Computed values

Q: What does r2SCAN give for Mg-Si co-doped wurtzite GaN with 16.7% Mg and 16.7% Si on the cation sites ((0001) film, biaxial strain ε = 0%, one Ga32Mg8Si8N48 quasirandom cell, no domain walls) (remark: not checked against measurements)?
A: The piezoelectric constant e33 is 0.85 C/m², the piezoelectric constant e31 is -0.42 C/m², the piezoelectric constant e15 is -0.28 C/m² and the piezoelectric constant e31,f of a clamped film is -0.65 C/m².

Task: estimate the r2SCAN result for wurtzite GaN with Gd on 33.3% of the cation sites ((0001) film at 0% biaxial strain, one quasi-random Ga32Gd16N48 cell, single domain) (remark: not checked against measurements).
Answer: piezoelectric constant e33 1.52 C/m², piezoelectric constant e31 -0.64 C/m², piezoelectric constant e15 -0.35 C/m² and piezoelectric constant e31,f of a clamped film -1.41 C/m²